With rev-vdW-DF2, we obtain for the reaction Cu(cyclo[CH2CH2CHCHCH2CHCHCH])(hfac)* → Cu(hfac)* + cyclo[CH2CH2CHCHCH2CHCHCH]* on Al-terminated θ-CuAl2(001) (hfac: hexafluoroacetylacetonate) (remark: this method missed its lab check; a pose with a barely broken bond is lower; the saddle has no imaginary mode on a rigid slab; further bonds break past the saddle) an activation barrier from the adsorbed reactant of 1.21 eV.

With r2SCAN on r2SCAN+rVV10 geometries, we obtain for one Ne atom in methyl-terminated OSG (SiCOH) with Me/Si = 1.0 (Si22C22O33H66 cell) (most stable site in a single supercell, center 2.54 Å from the nearest unperturbed host atom, shortest guest–host distance d(Ne–H) = 2.61 Å) (remark: not checked against measurements; the glass is a bond-switching model) a solution energy (from the free gas, negative if bound) of -0.04 eV.

With r2SCAN+rVV10, we obtain for a C atom (bonded to 2 H and 2 C; one of 4 alike) of intact adsorbed HexSH on amorphous HfO2 surface at a coverage of 6.7 OH per nm² (adsorbate coverage of 0.84 per nm²) (remark: one small patch, and a learned potential made the glass) a bond length C-H of 1.10 Å, a shortest bond length C-C of 1.52 Å, a longest bond length C-C of 1.53 Å and a height above the adsorbate-free surface's top heavy atom of 0.4 Å.

With r2SCAN+rVV10, we obtain for a surface Si atom (bonded to 3 Co and 3 Si, and to Se of the adsorbate; level with the adsorbate-free surface's top heavy atom) beside reacted H2Se (split into HSe (on Co and Si) and H (on Co)) on clean CoSi2(111) surface with Si–Co–Si trilayer termination (adsorbate coverage of 0.91 per nm²) (remark: other products may be lower) a shortest bond length Si-Co of 2.22 Å, a longest bond length Si-Co of 2.32 Å, a shortest bond length Si-Si of 2.56 Å, a longest bond length Si-Si of 2.62 Å and a bond length Si-Se (to the adsorbate) of 2.36 Å.

With r2SCAN meta-GGA, we obtain for cleavage through a sheet of interstitial H in the (10-10) plane of Si3N4 (P63/m) (β-Si3N4-type structure, 9.06 H per nm² or 2 per primitive cell of the plane, neutral cell, cut between atomic planes 1.24 Å apart, with Si outermost on both sides) (remark: not checked against measurements; may depend on the slab's thickness) a change in the relaxed work of separation per H atom (its segregation energy from the crystal to the new surface, negative if it embrittles) of -2.79 eV, a relative change in the relaxed work of separation (from the pure crystal's) of -82.1 % and a relaxed work of separation (both faces together) of 0.881 J/m².

With binary-encounter-Bethe (BEB) theory on Hartree-Fock orbitals with an ωB97M-V threshold, we obtain for gaseous ZnEt(vinyl) (name: ethyl(vinyl)zinc) (remark: not checked against measurements) a total electron-impact ionization cross section at 10 eV of 0.176 Å², a total electron-impact ionization cross section at 12 eV of 0.877 Å², a total electron-impact ionization cross section at 15 eV of 2.30 Å², a total electron-impact ionization cross section at 20 eV of 5.18 Å², a total electron-impact ionization cross section at 30 eV of 9.29 Å² and a total electron-impact ionization cross section at 50 eV of 12.7 Å².

Calculations on a Zn atom (bonded to 5 O; 2.49 Å from the defect) at interstitial H (charge -1; as a hydroxyl; nearest metals Zn at 2.4 Å, Zn at 2.5 Å, Zn at 2.6 Å, In at 2.6 Å and Ga at 2.8 Å) in InGaZnO4 in the amorphous phase with HSE06 on r2SCAN geometries (remark: such values missed their lab check; a learned potential made the glass; it may ionize in a larger cell; metals trap two of the electrons, and in HSE06 such forms are almost never as stable as charge +1) yield a quadrupole coupling C_Q of ⁶⁷Zn of 14.6 MHz.

With RPBE//rev-vdW-DF2, we obtain for dissociation of adsorbed C2H6 into 2 adsorbed CH3 on the Si-terminated NiSi2(111) surface an energy of the transition state relative to the gas-phase reactant of 2.32 eV.